Calculated properties

Within r2SCAN+rVV10 with HSE06 band edges, Pb on Ga's site in GaAlSb2 in P-4m2 (an ordered alloy) (remark: this method missed its lab check) is found to have a highest stable charge of 1 e and a lowest stable charge of 0.00 e.
Within DD-RSH-CAM, interstitial B in GaAl3P4 in P-43m (an ordered alloy) (remark: a lower state may be missing; this method missed its lab check) is found to have a highest stable charge of 3 e and a lowest stable charge of -1 e.
Niobium at the zinc position in Zn4SeS3 in P-43m, cubic (ordered phase of the alloy) was studied in DD-RSH-CAM, where its highest stable charge equals 3 e.
Manganese at an interstitial site in Al8SbAs7 in F-43m, cubic (ordered phase of the alloy) was studied in r2SCAN with HSE06 band edges (remark: a lower state may be missing), where its highest stable charge equals 2 e and its lowest stable charge equals 0.00 e.
Titanium at an interstitial site in cristobalite-like germanium(IV) selenide in I-42d, tetragonal was studied in DFT-HSE06 (remark: a lower state may be missing; a charge may not be stable; a further charge may be stable; this method missed its lab check), where its highest stable charge equals 3 e.
Within r2SCAN with HSE06 band edges, P on O's site in monoclinic HfO2 in P21/c (on the 4e site with 3 Hf + 1 O neighbours at a mean 2.19 Å) (remark: this method missed its lab check) is found to have a highest stable charge of 7 e.
Within DD-RSH-CAM, yttrium at the germanium position in Ge4SeS3 in P-1, triclinic (chemically ordered alloy, 2i site, 3 S neighbors, mean bond length 2.44 Å) (remark: a further charge may be stable; this method missed its lab check) is found to have a highest stable charge of 1 e and a lowest stable charge of 0.00 e.
Within r2SCAN+rVV10 with HSE06 band edges, Ag on Al's site in Al2SbAs in P-4m2 (an ordered alloy) (remark: a further charge may be stable) is found to have a highest stable charge of 0.00 e.
Antimony at the gallium position in luzonite-type Ga3AlAs4 (ordered phase of the alloy) was studied in DFT-HSE06, where its highest stable charge equals 2 e and its lowest stable charge equals 0.00 e.
Beryllium at the magnesium position in MgZn3Se4 (magnesium zinc selenide) in P-43m, cubic (ordered phase of the alloy) was studied in DD-RSH-CAM (remark: a charge may not be stable; a further charge may be stable), where its highest stable charge equals 2 e and its lowest stable charge equals 0.00 e.
Barium at the molybdenum position in 3R-moly disulfide in R3m, rhombohedral was studied in DFT-HSE06 (remark: a further charge may be stable), where its highest stable charge equals 0.00 e.
Within DFT-HSE06, gadolinium at the boron position in boron nitride in F-43m, cubic is found to have a highest stable charge of 1 e and a lowest stable charge of 0.00 e.
Within DD-RSH-CAM, gallium at the magnesium position in MgZnO2 (magnesium zinc oxide) in Pmc21, orthorhombic (ordered phase of the alloy) (remark: this method missed its lab check) is found to have a highest stable charge of 1 e and a lowest stable charge of 0.00 e.
Vanadium at the aluminum position in Y3Al5O12 garnet (at the 16a Wyckoff position with 6 O nearest neighbours, average distance 1.92 Å) was studied in DFT-HSE06 (remark: this method missed its lab check), where its highest stable charge equals 2 e and its lowest stable charge equals -1 e.
Sr on Dy's site in Dy2O3 in Ia-3 (on the 8a site with 6 O neighbours at a mean 2.28 Å) was studied in DFT-HSE06 (remark: not checked against measurements), where its highest stable charge equals 1 e and its lowest stable charge equals -1 e.
Chromium at an interstitial site in MgZnSe2 (magnesium zinc selenide) in P-4m2, tetragonal (ordered phase of the alloy) was studied in DD-RSH-CAM (remark: a lower state may be missing; a further charge may be stable; this method missed its lab check), where its highest stable charge equals 2 e and its lowest stable charge equals 0.00 e.